First-principles data

Calculations on F on O's site next to interstitial H in α-quartz SiO2 (space group P3221) (net spin 1 μB at charge -1 and 0 μB at charge -2) with HSE06 (remark: it has rearranged away from the named sites; one charge is never the lowest (negative U); the pair isn't bound at some charges) yield a transition level ε(-/2-) measured from the VBM of 6.30 eV and a transition level ε(-/2-) measured down from the CBM of 1.52 eV. With r²SCAN, we obtain for Bi on Si's site next to interstitial Si in diamond cubic Si (space group Fd-3m) (in its lowest form at each charge) a lowest eigenvalue of the elastic dipole tensor in charge state +1, with the Fermi level at the VBM (positive for lattice expansion) of 12.7 eV, an elastic dipole tensor, middle principal component, q = +1, E$_F$ at VBM, positive if the defect expands the lattice of 15.1 eV and a highest principal component of the elastic dipole tensor, P$_{max}$ (charge state +1, Fermi level at the valence band maximum, positive for expansion of the host) of 19.0 eV. With HSE06, we obtain for the ($\mathrm{N_{O}}$ + $\mathrm{H_{i}}$) complex in ferroelectric orthorhombic hafnium oxide (charge -1, spin 1/2, on the O site with 3 Hf at a mean 2.10 Å, about C1 symmetry, nucleus: O with 1 H at 2.00 Å and 4 Hf at 2.12 to 2.24 Å, 2.21 Å from the atom with the most spin) (remark: this charge is never the stable one; the electron may be partly the host's own) a smallest-magnitude principal value of the ¹⁷O hyperfine tensor of -6.10 MHz, an oxygen-17 hyperfine interaction tensor eigenvalue with the middle absolute value of -6.70 MHz, a largest-magnitude principal value of the ¹⁷O hyperfine tensor of -23.8 MHz and a core correction A$_{1c}$ to the ¹⁷O Fermi-contact hyperfine coupling of 3.45 MHz. Calculations on the S/Pd(111) penetration TS (S coverage 1.7 × 10¹⁴ cm⁻², lowest-energy adsorption site ↔ lowest-energy subsurface site no deeper than 2.15 Å) with rev-vdW-DF2 yield a wavenumber ν̃ of the lower of two localised S modes across the path in a static lattice of 240 1/cm and a wavenumber ν̃ of the higher of two localised S modes across the path in a static lattice of 427 1/cm. With transition-state theory on HSE06-D3(BJ)//r²SCAN+rVV10, we obtain for the etch step (*Ge)2(*GeH)GeBr + HF(g) → (*Ge)2GeBrF + *GeH2 (HF breaking the Ge-Ge dimer bond) on Ge(100)-2×1 with the dangling bond of every dimer atom saturated by one H (supercell cross-section 1.28 nm²) (remark: r2SCAN+rVV10 missed its lab check on barriers) a log10 reaction rate (s⁻¹ per free site, from gas, 1 Torr, 25 °C) of -19.0, a log10 reaction rate (s⁻¹ per free site, from gas, 1 Torr, 250 °C) of -9.5, a log10 reaction rate (s⁻¹ per free site, from gas, 1 Torr, 600 °C) of -4.3, a log10 of the rate constant in s⁻¹ for passage from the adsorbed state through the TS at 25 °C of -14.3, a log10 of the rate constant in s⁻¹ for passage from the adsorbed state through the TS at 250 °C of -2.8 and a log10 of the rate constant in s⁻¹ for passage from the adsorbed state through the TS at 600 °C of 3.3. With r²SCAN+rVV10, we obtain for the band of the rock of CH3 bonded to Si (mixed with the rock of CH3 bonded to Mo and Si; the lower in wavenumber of 2 such; one mode per cell) at the reacting site after the step SiHMe3 → SiMe3* + H* on bare Mo(110) (1.1 nm² cell) (remark: the product may have lower forms) a contribution of the assigned motion to the band of 63 %. With r²SCAN+rVV10, we obtain for a surface Ru atom (bonded to 9 Ru, and to Zn of the adsorbate; 1.2 Å below the adsorbate-free surface's top heavy atom) beside reacted ZnEt2 (split into C2H5Zn (on Ru) and C2H5 (on Ru)) on Ru(0001), with a quarter layer of O in hcp hollows (2×2) (coverage 0.57 per nm²) (remark: other products may be lower) a d$_{min}$(Ru–Ru) of 2.55 Å, a maximum Ru–Ru bond length of 2.72 Å and a length of the Ru-Zn bond to the adsorbed species of 2.69 Å. With PBEsol ΔSCF on r²SCAN+rVV10 geometries, we obtain for a Si atom (in a molecule with no bond to the surface; bonded to N and 3 C) of intact adsorbed SiMe3(NMe2) on hydroxylated α-Al$_2$O$_3$(0001) termination with 15.3 μ-OH/nm² (0.73 nm⁻² coverage) (remark: not checked against measurements) a Si 2p3/2 binding energy shift with respect to Si bound to one N and 3 C in gaseous (dimethylamino)trimethylsilane of -0.62 eV. Calculations on a free-standing (100) nanofilm (thickness 1.75 nm) of CoSi (cobalt monosilicide) (space group P2$_1$3) (32 atomic planes, top and bottom Co/Si-terminated and truncated 0.87 Å above the next Co/Si plane, ordered H adatoms on the top face at a coverage of 5.2 nm⁻², 300 K, in-plane transport along the less conducting <100> axis) with r²SCAN (remark: not checked against measurements; magnetic here, unlike the bulk, perhaps spuriously; functionals differ widely on its moments) yield a ballistic-limit G/W (chemical potential shift Δμ = -0.2 eV) of 4.04 G₀/nm, a ballistic-limit G/W (chemical potential shift Δμ = -0.1 eV) of 3.27 G₀/nm, a ballistic-limit G/W (chemical potential shift Δμ = +0.1 eV) of 3.22 G₀/nm and a ballistic-limit G/W (chemical potential shift Δμ = +0.2 eV) of 3.83 G₀/nm. Calculations on the etch step COF2(g) → COF (on 1 Ga and 1 O) + F (on 2 Zn), with the surface's O-Ga and In-O formed (COF2 breaking its C-F bond) on bare a-InGaZnO$_4$ (supercell cross-section 1.16 nm²) with r²SCAN+rVV10 (remark: one patch of a glass that a learned potential made; the path starts from an adduct; the saddle covers only a later part of the step) yield a barrier ZPE correction (referenced to the adsorbed initial state) of -0.02 eV. Calculations on a Ga atom (neighbours O at 1.84, 1.94, 1.95 and 2.01 Å; H at 1.64 Å; nearest metal Ga at 3.06 Å; 1.64 Å from the defect) at an O vacancy holding one H (charge +1; as H on metal; the missing O was bonded to 1 In and 2 Ga; nearest metals Ga at 1.9 Å, In at 2.2 Å, Ga at 2.3 Å, Ga at 3.1 Å and Ga at 3.7 Å) in amorphous indium-gallium oxide (1:2 In:Ga) with LAK ΔSCF on r²SCAN geometries (remark: not checked against measurements; a learned potential made the glass; without the cell's charged background, about 0.2 eV higher per unit of positive charge) yield a Ga 2p core-level shift (CLS) from the mean Ga binding energy in the pristine film of 0.46 eV. With r²SCAN, we obtain for an O atom (neighbours Ga at 1.82 Å (which has 4 O), Ga at 1.84 Å (5 O), Ga at 2.34 Å (4 O); 2.8 Å from the defect) at an O vacancy (charge 0; the missing O was bonded to 3 Ga; nearest metals Ga at 1.7 Å, Ga at 1.7 Å, Ga at 2.1 Å, Ga at 3.1 Å and Ga at 3.2 Å) in amorphous Ga$_2$O$_3$ (a-Ga$_2$O$_3$) (remark: such values missed their lab check; a learned potential made the glass; the sign means little, as η is near 1) a ¹⁷O quadrupole coupling constant (C_Q) of 4.62 MHz and a η$_Q$ of 0.86. Calculations on $\mathrm{Sc_{Si}}$ in 3C-silicon carbide (space group F$\bar{4}$3m) (3C polytype, charge 0, spin 1/2, about C3v symmetry, nucleus: Si with 4 C at 1.84 to 1.90 Å, 3.86 Å from the atom with the most spin, mean of 6 alike) with PBEsol on HSE06 geometries (remark: the isotropic part lacks core polarization) yield an A$_{iso}$(²⁹Si) of 0.84 MHz and a ²⁹Si dipolar hyperfine coupling T (A∥ = a$_{iso}$ + 2T) of -0.27 MHz. Calculations on the reaction Li(OH)* → Li vacancy + Li(OH)(g) at a top Li atom (originally bonded to 5 F) on LiF(100) (1.18 nm² cell) with rev-vdW-DF2//r²SCAN+rVV10 (remark: not checked against measurements) yield a desorption energy of the volatile etch product of 3.54 eV. Calculations on SnO2 (P42/mnm) with I on 3.12% of the O sites (1.7×10²¹ cm⁻³) (periodic array of neutral dopants, at the undoped r2SCAN lattice, site symmetry m) with r²SCAN (remark: not checked against measurements; the host is distorted throughout the cell; another form is close in energy, and other methods may prefer it) yield an interatomic distance from I averaged over its first nearest neighbors (1NN) of 2.580 Å, a smallest interatomic separation between I and its nearest neighbors (NN) of 2.535 Å, a d$_{max}$(I–NN) of 2.603 Å, an I displacement from the substitutional site of 0.64 Å, a mean NN distance d$_{NN}$ of the replaced atom (undoped host) of 2.064 Å and a mean stress-free linear lattice strain of 1.613 %. Calculations on a Zn atom (bonded to 4 O; 3.61 Å from the defect) at an O vacancy holding two H (charge +2; as one H on metal and a hydroxyl; the missing O was bonded to 1 In and 3 Zn; nearest metals Zn at 1.9 Å, Zn at 2.0 Å, In at 2.2 Å, Zn at 2.2 Å and Zn at 2.8 Å) in amorphous indium-zinc oxide (1:2 In:Zn) with r²SCAN (remark: not checked against measurements; a learned potential made the glass; without the cell's charged background, about 0.2 eV higher per unit of positive charge; with the core hole its sign may differ) yield a Zn 1s binding energy shift without final-state effects, relative to the Zn average in the defect-free film of 0.52 eV and a ΔE$_B$(Zn 1s, initial state) with respect to the same site in the defect-free cell of -0.03 eV. With r²SCAN on r²SCAN+rVV10 geometries, we obtain for an O atom (bonded to Mo) of intact adsorbed MoO2Cl2 on clean diamond(100)-(2×1) surface with symmetric dimers (0.99 nm⁻² coverage) (remark: partly dissociated, with a bond stretched by over 18%; less sure, as electrons probably drifted into a level that the hole pulls down) a Bader charge on core-ionised O, counting the hole's positive charge of -0.50 e and an adsorbate Bader electron gain in the core-hole state (overstates charge transfer) of 0.56. With r²SCAN-D4//ωB97X-D3(BJ), we obtain for the reactant complex of the gas-phase ligand exchange Pt(acac)2 + BCl3 → Pt(acac)Cl + BCl2OC(CH3)(CHC(CH3)(O)) (singlet; acac: acetylacetonate) (remark: not checked against measurements) a ΔH(298 K) relative to separated reactants of -4.4 kJ mol⁻¹.